| formula | case | functional | remark | result |
|---|---|---|---|---|
| an isolated pair of neutral He and Y atoms | lowest electronic state found, relative to the separate atoms | scalar-relativistic MP2 | not checked against measurements | interaction energy (0.07 Å apart) 9327.8 eV; interaction energy (0.1 Å apart) 5462.4 eV; interaction energy (0.125 Å apart) 3793.2 eV; interaction energy (0.15 Å apart) 2751.1 eV; interaction energy (0.2 Å apart) 1591.5 eV; interaction energy (0.25 Å apart) 1020.3 eV |
| neutral Ca atom interacting with a neutral Zn atom in vacuum | lowest state identified, spin-unrestricted SCF | scalar-relativistic MP2 | unlike r2SCAN's | net number of unpaired spins (2.2 Å apart) 0.00; net number of unpaired spins (2.4 Å apart) 0.00 |
| added Al atom in a-ZrO2 | charge q = +3, E_F − E_VBM = E_g/2, mean of the per-cell minimum-energy sites | HSE06 on r2SCAN geometries | not checked against measurements; a learned potential made the glass | solution energy (against a free Al atom) -8.34 eV |
| layered hexagonal (held flat) ZnO with uncompensated vacancies on 2.08% of the O sites | stress-free, Zn48O47 cell | DFT-LDA | not checked against measurements | lattice constant a 3.359 Å; lattice constant c 4.427 Å |
| gas-phase ion-pair formation e⁻ + Sn(NHMe)(NEtMe) → Sn(NHMe)⁻ + NEtMe⁺ (rearranged) + e⁻ | - | ωB97M-V//ωB97X-D3(BJ) | not checked against measurements | thermochemical threshold energy at 0 K 7.25 eV |
| amorphous indium zinc oxide with an atomic In:Zn ratio of 2:1 | In atom (neighbours O at 2.08, 2.15, 2.18, 2.22, 2.29 and 2.34 Å; nearest metal In at 3.23 Å; 3.3 Å from the defect) at an O vacancy (charge +2; the missing O was bonded to 3 In and 1 Zn; nearest metals Zn at 1.9 Å, In at 2.1 Å, In at 2.4 Å, In at 2.9 Å and In at 3.3 Å) | HSE06 on r2SCAN geometries | such values missed their lab check, which had only other elements; a learned potential made the glass; includes a lasting rearrangement of the glass | quadrupole coupling C_Q of ¹¹⁵In -223 MHz; field-gradient asymmetry η 0.68 |
| borophosphosilicate glass with three B and two P to 14 Si (modelled as Si28B6P4O75) | reaction Si-O + NH3 → Si-NH2 + H-O of one molecule with one Si-O bond, at one 1.61 Å bond picked as typical, with the attacked Si bonded to 4 O, and the leaving O to 2 Si at an angle of 139° to the bond, with the molecule beside it, before it reacts | r2SCAN+rVV10 | the glass is a bond-switching model | Bader charge of the attacked Si 3.27 e; Bader charge of the leaving O -1.63 e; Bader charge of the molecule's N -1.21 e; Bader charge of the transferred H 0.40 e |
| splitting of adsorbed SiClOH into adsorbed SiOH and one chlorine adatom on the silicon-terminated (10-11) plane of hexagonal MoSi2 | - | harmonic transition-state theory on r2SCAN+rVV10//rev-vdW-DF2 | the same calculation in rev-vdW-DF2 missed its lab check on barriers | log10 of the forward rate constant in s⁻¹ (200 °C) 8.6; log10 of the forward rate constant in s⁻¹ (300 °C) 9.5; log10 of the forward rate constant in s⁻¹ (400 °C) 10.2; log10 of the backward rate constant in s⁻¹ (300 °C, per site at unit coverages) 5.5 |
| free-standing Hf0.5Zr0.5O2 slab (parent phase: tetragonal P42/nmc, orientation: (110), cation layers: 6) | indices in the a, b, c = 3.6, 3.6, 5.2 Å setting, Hf/Zr alternating plane by plane, after adsorption of 1 H2O per side per 26 Å² cell | one-shot HSE06 on r2SCAN+rVV10 orbitals and geometries | this method missed its lab check; it may have no barrier to the lower form; sensitive to the arrangement of H; only metastable; the k-mesh can miss a band edge | ionisation energy (from the bulk band edge, mean of both faces) 7.90 eV |
| a free-standing (011) film of 8 cation layers cut from polar orthorhombic (Pca21) ZrO2 | polar axis c, with 5 H2O taken up on each face per 38 Å² cell | r2SCAN on r2SCAN+rVV10 geometries | the same calculation in r2SCAN+rVV10 missed its lab check; includes the effect of the field from its faces' net charge; rough, as the bare film leaves this phase | energy change from the bare film (per H2O taken up, negative if favorable) -0.904 eV |
| gaseous Ti(CH2SiMe3)Cl3 | name: trichloro(trimethylsilylmethyl)titanium | ωB97M-V without VV10//ωB97X-D3(BJ) | not checked against measurements | mean static electronic polarizability 23.0 Å³ |
| amorphous HfAl2O5 | one H2O molecule, at one cell's bottleneck, centred 1.73 Å from the nearest atom of the undisturbed glass, closest contact H to O 1.30 Å | transition-state theory on r2SCAN+rVV10 | not checked against measurements; a learned potential made the glass; may hold only below about 10^-1 Pa; for the intact gas, which may also react with the glass; uncertain by an order of magnitude or more; a real film may be far more permeable | log10 of the permeability in mol/(m s Pa) (that cell's, dilute gas, 25 °C) -39.7 |